At the r²SCAN level, the Ba-Ca-Pd compound BaCa₃Pd (Pm3̄m) shows a colour parameter L* of 76, a CIELAB a* of 5, a b* of -1 and a CIELAB chroma of 5. According to r²SCAN, the Rh-Co-Ga compound Rh₂CoGa (P4/mmm) has a Rh 4d electron count per atom (filled states) of 8.4, a DOS-weighted average of E − EF over occupied Rh 4d states of -2.97 eV, a Co 3d electron count per atom (filled states) of 7.5, a DOS-weighted average of E − EF over occupied Co 3d states of -3.42 eV, a Ga 4s electron count per atom (filled states) of 1.1 and a DOS-weighted average of E − EF over occupied Ga 4s states of -7.83 eV. According to r²SCAN, the Ti-Nb-Sn compound Ti₂Nb₆Sn (C2/m) has a real part of the dielectric function at 633 nm of -3.9 and an absorptive part ε2 of the complex permittivity for 633 nm light of 25. According to r²SCAN, YRu2P2 (I4/mmm) has an average interband dielectric loss factor ε″ over the 800–2500 nm band of 22.